{"formula": "clean molybdenum (110) surface", "case": "ordered monolayer of the thiol C12H23F3S (R-SH → RS* + ½ H2, R = 12,12,12-trifluorododecyl), 3.58 molecules per square nanometre, with 1 in the computational cell", "xc": "r2SCAN+rVV10 on rev-vdW-DF2 geometries", "remark": "this kind of calculation missed its lab check; such changes were mostly too negative", "ΔΦ [eV]": -0.86}
{"formula": "clean alpha-Al2O3 (0001)", "case": "ordered monolayer of the thiol C10H5F17S (R-SH → RS* + H*, R = 1H,1H,2H,2H-perfluorodecyl, H* on a surface anion), 2.56 molecules per square nanometre, with 1 in the computational cell", "xc": "r2SCAN+rVV10 on rev-vdW-DF2 geometries", "remark": "this kind of calculation missed its lab check; such changes were mostly too negative", "work function change upon coating (vacuum level shift, no band bending) [eV]": 0.14}
{"formula": "clean copper (100) surface", "case": "ordered monolayer of the phosphonic acid C6H7O3P (R-PO(OH)2 → RPO3H* + ½ H2, R = phenyl), 4.51 molecules per square nanometre, with 2 in the computational cell", "xc": "BEEF-vdW on rev-vdW-DF2 geometries", "remark": "this kind of calculation missed its lab check; such changes were mostly too negative", "ΔΦ [eV]": -1.59}
{"formula": "clean tungsten (110) surface", "case": "ordered monolayer of the carboxylic acid C19H38O2 (R-COOH → RCOO* + ½ H2, R = octadecyl), 4.04 molecules per square nanometre, with 2 in the computational cell", "xc": "BEEF-vdW on rev-vdW-DF2 geometries", "remark": "this kind of calculation missed its lab check; such changes were mostly too negative", "ΔΦ [eV]": -1.92}
{"formula": "clean ruthenium (0001) surface", "case": "ordered monolayer of the carboxylic acid C13H23F3O2 (R-COOH → RCOO* + ½ H2, R = 12,12,12-trifluorododecyl), 4.54 molecules per square nanometre, with 2 in the computational cell", "xc": "BEEF-vdW on rev-vdW-DF2 geometries", "remark": "this kind of calculation missed its lab check; such changes were mostly too negative", "ΔΦ [eV]": 0.57}
{"formula": "anatase-type TiO2 with a clean exposed (101) plane", "case": "ordered monolayer of the amine C18H39N (R-NH2 → RNH2*, R = octadecyl), 5.17 molecules per square nanometre, with 2 in the computational cell", "xc": "BEEF-vdW on rev-vdW-DF2 geometries", "remark": "this kind of calculation missed its lab check; such changes were mostly too negative", "work function change upon coating (vacuum level shift, no band bending) [eV]": -2.87}
{"formula": "pristine m-HfO2(001)", "case": "ordered monolayer of the phosphonic acid C18H39O3P (R-PO(OH)2 → RPO3H* + H*, R = octadecyl, H* on a surface anion), 2.53 molecules per square nanometre, with 2 in the computational cell", "xc": "r2SCAN+rVV10 on rev-vdW-DF2 geometries", "remark": "this kind of calculation missed its lab check; such changes were mostly too negative; protons moved, so the layer isn't quite the equation's product; includes a rearrangement of the surface", "work function change upon coating (vacuum level shift, no band bending) [eV]": -1.17}